Calculated properties

CrNaSe2 (11-20) surface (space group R3m, No. 160), 7.4 Å thick by rMS-RPBEl => valence band maximum below the vacuum level 4.30 eV